First-principles data

At the LAK on r²SCAN geometries level, an O atom (bonded to 3 In and 1 Zn; 3.35 Å from the defect) at interstitial H (charge +1; as a hydroxyl; nearest metals Zn at 2.4 Å, Zn at 2.5 Å, In at 2.7 Å, Ga at 3.5 Å and In at 3.6 Å) in amorphous InGaZnO4 of low density (5.24 g/cm³) (remark: such values missed their lab check; a learned potential made the glass) shows a quadrupole coupling C_Q of ¹⁷O of 2.22 MHz.